Simulation summary

Formula & Symmetry & Case & Functional & Remark & Result \\
\hline
bulk SiGe (F-43m) in which 3.7% of the silicon sites are occupied by antimony (impurity density 8.7×10²⁰ cm⁻³) & - & ordered alloy, neutral dopants in a periodic supercell, undoped r2SCAN lattice parameters, without SOC & TASK on r2SCAN geometries & not checked against measurements & host-core-aligned shift of the valence band maximum (VBM) with doping -0.049 eV; unfolded weight at the valence band edge Ev 99 %; projection of the VBM state onto Sb 3.4 %; shift of the conduction band minimum on doping, referenced to the host atomic cores -0.082 eV; retained spectral weight at the conduction band minimum (CBM) 98 %; Sb share of the CB edge 4.2 % \\
F on O's site in a stack of amorphous HfO2 between TiN(111) electrodes with 5.2 more O per nm² & - & 1.9 Å from the electrode's outer plane at interface 1, at a site bonded to 1 Hf + 3 Ti, 8.6×10¹³ per cm² & r2SCAN meta-GGA & one site in one model; the defect moves or rebonds away from this site; unstable Bader basins & Bader electron transfer from the defect to the electrode 0.17; Bader partial charge of F -0.84 e \\
aqueous conversion of [Co(NO3)2(H2O)3] (distorted pentagonal bipyramidal, quartet, ligand bound by 4 O) to [Co(NO3)2(H2O)4] (octahedral, quartet, ligand bound by 2 O) & - & balanced by liquid water; ligand, in any protonation state: nitrate & r2SCAN-D4/SMD//B3LYP-D4 with no outer waters & not checked against measurements & standard free energy change ΔG° at 25 °C 6.9 kJ mol⁻¹ \\
diamond cubic Si & Fd-3m & B on Si's site next to Zn on Si's site, charge 0, spin 1/2, about Cs symmetry, nucleus: Zn with 3 Si at 2.34 to 2.42 Å, part of the defect, 2.42 Å from the atom with the most spin & PBEsol on HSE06 geometries & the ground state is unsure; probably depends on the cell's size; the isotropic part lacks core polarization & a_iso(⁶⁷Zn) -5.48 MHz; b(⁶⁷Zn) (hyperfine convention A∥ = a + 2b) 6.54 MHz \\
neutral Os atom interacting with a neutral Pb atom in vacuum & - & pair energy minus the sum of the isolated-atom energies, lowest state found & scalar-relativistic PBE0 & not checked against measurements & interaction potential at an internuclear distance of 1 Å 362.5 eV; interaction potential at an internuclear distance of 1.1 Å 232.0 eV \\
monoclinic Ga2O3 & - & N-on-O substitution adjacent to a C-on-O substitution, charge 0, spin 1/2, on the O site with 3 Ga at a mean 1.87 Å and the O site with 3 Ga at a mean 1.87 Å, about Cs symmetry, nucleus: Ga with 3 O at 1.83 to 1.84 Å and 1 N at 1.97 Å, 2.75 Å from the atom with the most spin, mean of 2 alike & HSE06 hybrid DFT & this charge is never the stable one; the isotropic part lacks core polarization & ⁶⁹Ga principal hyperfine coupling constant (smallest in magnitude) 161 MHz; ⁶⁹Ga A-tensor eigenvalue of intermediate magnitude 162 MHz; ⁶⁹Ga principal hyperfine coupling constant (largest in magnitude) 198 MHz \\
atomic hydrogen adsorbed on iridium (211) with NH preadsorbed at 9.1 per nm² & - & 1.09 nm² surface supercell & rev-vdW-DF2 & the layer rearranges into a higher form than its reference, and a lower one may exist & shortest H-Ir distance (adsorbate H, surface Ir) 1.77 angstrom \\
tolbachite (CuCl2) & C2/m & - & optB88-vdW//rev-vdW-DF2 & not checked against measurements; open d shells are described poorly without a U & harmonic ΔG of formation from Cu(s) + Cl2(g) at 200 °C and 1 bar Cl2 -0.461 eV atom⁻¹; harmonic ΔG of formation from Cu(s) + Cl2(g) at 300 °C and 1 bar Cl2 -0.413 eV atom⁻¹; harmonic ΔG of formation from Cu(s) + Cl2(g) at 400 °C and 1 bar Cl2 -0.366 eV atom⁻¹ \\
[Sb(OH)6]⁻ in aqueous solution & - & octahedral coordination, spin singlet & ωB97M-V/SMD//B3LYP-D4 with no outer waters & - & lowest Wiberg index between antimony and a hydroxo ligand 0.56; highest WBI among the Sb–OH bonds 0.57 \\
bimolecular oxidative-addition reaction between CuCl(g) and CH3CH2I(g) producing Cu(C2H5)ClI(g) & - & - & ωB97M-V on a saddle from the learned potential OrbMol-v2 & not checked against measurements; DFT didn't confirm this saddle; backside and radical paths weren't searched & singlet transition-state energy without ZPE relative to the free reactants -38.8 kJ mol⁻¹ \\
the gas-phase dissociative ionization e⁻ + SnMe(vinyl) → SnMe + C2H3⁺ + 2 e⁻ & - & - & r2SCAN-D4//ωB97X-D3(BJ) & not checked against measurements & thermochemical threshold Eth(0 K) 11.33 eV \\
NHN* → N2* + H* on Mo(321) & - & - & rev-vdW-DF2 & - & stretched N-H bond length in the TS geometry (bond breaking) 1.35 angstrom; magnitude of the imaginary frequency at the transition state in the rigid-slab approximation 1251 cm^-1; net Bader charge of the adsorbate at the transition state -1.51 e; ΔZPE‡ (forward) -0.15 eV \\